Simulation summary

double perovskite RuNiY2O6 | r2SCAN+U | E_f -2.63 eV/atom
Ti4Ta2Au3C3 (C2/c) | DFT-r2SCAN | E_f -0.68 eV/atom
WZrB2 (Amm2) | DFT-r2SCAN | E_f -0.65 eV/atom
Ag3Al (I4/mmm) | DFT-r2SCAN | E_f -0.03 eV/atom
Ga3Au4Ca2Ge (P-4m2) | DFT-r2SCAN | E_f -0.56 eV/atom
MgLiPS4 (I-4) | DFT-r2SCAN | E_f -0.98 eV/atom
AcAlOsO6 (P312) | DFT-r2SCAN | E_f -2.49 eV/atom
Fe2NaRbI8 (P-3) | r2SCAN+U+rVV10 | E_f -0.70 eV/atom
FeRh2Pt (Pmm2) | DFT-r2SCAN | E_f -0.12 eV/atom
Co2Y3Ge7 (Cmmm) | DFT-r2SCAN | E_f -0.57 eV/atom
AgSrAsO4 (Imma) | DFT-r2SCAN | E_f -1.76 eV/atom
Al4PdRh5 (P4/mmm) | DFT-r2SCAN | E_f -0.91 eV/atom
TlH3S2 (P-1) | r2SCAN+rVV10 | E_f -0.21 eV/atom
InPt2Ce (P6_3/mmc) | DFT-r2SCAN | E_f -1.00 eV/atom
Zn2Pd8Ti (Immm) | DFT-r2SCAN | E_f -0.45 eV/atom
RbUOBr4 (C2/m) | r2SCAN+rVV10 | E_f -2.08 eV/atom
Ga2CoY5 (Pbam) | DFT-r2SCAN | E_f -0.39 eV/atom
BiSm2Tl3Se6 (C2/m) | r2SCAN+rVV10 | E_f -1.23 eV/atom
MoMgB4 (Immm) | DFT-r2SCAN | E_f -0.35 eV/atom
In2Au5 (C2/m) | DFT-r2SCAN | E_f -0.13 eV/atom
RhFe2O6 (P4_2/mnm) | r2SCAN+U | E_f -1.19 eV/atom
La2Pd3Ge (Fmmm) | DFT-r2SCAN | E_f -0.87 eV/atom
NiCu2Ba2F12 (P-1) | r2SCAN+U | E_f -2.70 eV/atom
GaCuY (C2/m) | DFT-r2SCAN | E_f -0.56 eV/atom
Nb3SrS6 (P6_3/mcm) | DFT-r2SCAN | E_f -1.60 eV/atom
Mn3Ag2Cl8 (R-3m) | r2SCAN+U | E_f -1.32 eV/atom
Sn2In2Se5 (C2/m) | r2SCAN+rVV10 | E_f -0.47 eV/atom
Ni2Hf2Mg (P4/mbm) | DFT-r2SCAN | E_f -0.37 eV/atom
TiNi2Li3O6 (C2/m) | r2SCAN+U | E_f -2.10 eV/atom
PbCaK2F6 (P2_1/c) | DFT-r2SCAN | E_f -3.20 eV/atom
Na2TlTaO4 (I-42m) | DFT-r2SCAN | E_f -2.21 eV/atom
In2Au6La (Immm) | DFT-r2SCAN | E_f -0.40 eV/atom